Formula, Symmetry, Theory, Remark, Electron band mass [mₑ]
SrScAgSe3, Cmcm, r²SCAN+D3(BJ)-ATM, -, 0.79
KNaPH, P3m1, HSE06, -, 0.29
MgB2O4, C2/c, r²SCAN+rVV10, -, 0.55
CdZn7S5Se3, P3m1, PBEsol, -, 0.14
CsKPt3Se4, Fmm2, WC, doubtful, 0.73
TlIn3H4Te4, P1, rVV10, -, 0.30
Li3Hg2In3Te8, P-4, PBEsol, -, 0.11
LiZnSeCl, R3m, TASK, -, 0.24